Computed values

Mo(CH<sub>2</sub>CHCH<sub>2</sub>)(CO)* fragmentation step giving Mo(CO)* + CH<sub>2</sub>CHCH<sub>2</sub>* on an Mo(111) slab by rev-vdW-DF2 (remark: this method puts whole depositions too far uphill) → ΔE of reaction with adsorbates at infinite separation 0.43 eV
Al(C<sub>2</sub>H<sub>5</sub>)<sub>3</sub>Cl(a) → Al(C<sub>2</sub>H<sub>5</sub>)<sub>3</sub>(a) + Cl(a) on CoAl(110)-Al/Co by r2SCAN+rVV10//rev-vdW-DF2 (remark: this method puts whole depositions too far uphill; the slab's lower magnetic state isn't used) → ΔE of reaction with adsorbates at infinite separation -0.24 eV
the reaction tmm* → CH2C(CH)CH2* + H* on Ru/Si-terminated CsCl-type RuSi(110), tmm: trimethylenemethane by RPBE//rev-vdW-DF2 (remark: not checked against measurements) → ΔE of reaction with adsorbates at infinite separation 0.73 eV
OH-terminated amorphous SiO<sub>2</sub> (4.1 OH nm⁻²), reaction [C2H3O2]* + Hf(NEtMe)4 → NEtMe* + [C2H3O2]Hf(NEtMe)3 (Hf(NEtMe)4 = tetrakis(ethylmethylamido)hafnium) at a full inhibitor layer of acetic acid (bound by AcOH + OH* → C2H3O2* + H2O; 3.4 per nm²), 1.45 nm² cell by HSE06-D3(BJ)//r2SCAN+rVV10 (remark: not checked against measurements; one patch of a glass that a learned potential made; the slab has a lower form) → reaction energy from the separated reactants to the adsorbed products -1.39 eV, reaction energy including product desorption, relative to the separated reactants -0.62 eV
OH-terminated amorphous TiO<sub>2</sub> (4.1 OH nm⁻²), reaction O-H* + Ru(EtCp)2 → O-Ru(EtCp)* + EtCpH (Ru(EtCp)2 = bis(ethylcyclopentadienyl)ruthenium) at a full inhibitor layer of 3-hexyne (bound by hexyne + H* → C6H11*; 2.7 per nm²), less one molecule per cell,, 1.46 nm² cell by rev-vdW-DF2//r2SCAN+rVV10 (remark: not checked against measurements; one patch of a glass that a learned potential made) → reaction energy from the separated reactants to the adsorbed products 0.08 eV
formation of surface-bound CHCCHCHCC from adsorbed cyclo[C(CH)CCCHCH] on the Si termination of PtSi(011) (lattice constants b < a < c) by r2SCAN+rVV10//rev-vdW-DF2 (remark: not checked against measurements) → ΔE of reaction with adsorbates at infinite separation 0.53 eV
H-terminated Si(100)-(2×1), one H per surface dimer atom, reaction Si-H* + HfI4 → Si-HfI3* + HI, 1.18 nm² cell by ωB97M-V//r2SCAN+rVV10 (remark: not checked against measurements) → reaction energy from the separated reactants to the adsorbed products 0.78 eV, reaction energy including product desorption, relative to the separated reactants 1.15 eV, desorption energy E<sub>des</sub> of the gas-phase product 0.37 eV
CCHCHC* → CHCHC* + C* on Ru(0001) by optB88-vdW//rev-vdW-DF2 (remark: not checked against measurements) → ΔE of reaction with adsorbates at infinite separation 0.30 eV